Computed values

a mean-field microkinetic model on rev-vdW-DF2 (worse than guessing on published processes) predicts that Ni thermal ALD process Ni(CH$_{2}$CHCH$_{2}$)$_{2}$/O$_{2}$/H$_{2}$ on Ni(111) (doses: 10 Pa for 2 s then 100 Pa for 10 s then 100 Pa for 10 s, with 5 s purges) (remark: this model missed its lab check; may miss an oxide, with no Hubbard U; the model has no sink for the precursor's carbon, so any that stays limits growth; by-products leave only because the model's crowding weakens their binding; self-limited growth) has a net Ni growth per cycle (100 °C) of 1.7 atoms/nm² and a net Ni growth per cycle (200 °C) of 1.9 atoms/nm².
a mean-field microkinetic model on r2SCAN+rVV10//rev-vdW-DF2 (worse than guessing on published processes) predicts that thermal ALD of NiSi on Ni/Si-terminated NiSi(010) (axes b < a < c) from Ni(acac)2, then SiHCl3, then H2 (doses: 10 Pa for 2 s then 100 Pa for 10 s then 100 Pa for 10 s, with 5 s purges, acac: acetylacetonate) (remark: this model missed its lab check; the precursor already loosens a ligand as it lands; the model has no sink for the precursor's carbon, so any that stays limits growth; some by-products' volatility is assumed; saturation is unsure, as dense layers rebuild the surface; no growth of NiSi, with solid SiO2 favoured; that may be false, as this functional puts deposition too far uphill) has a net Ni growth per cycle (100 °C) of 0.00 atoms/nm², a net Si growth per cycle (100 °C) of 0.00 atoms/nm², a net Ni growth per cycle (300 °C) of 0.0069 atoms/nm², a net Si growth per cycle (300 °C) of 0.00 atoms/nm², a net Ni growth per cycle (400 °C) of 0.068 atoms/nm² and a net Si growth per cycle (400 °C) of 0.033 atoms/nm².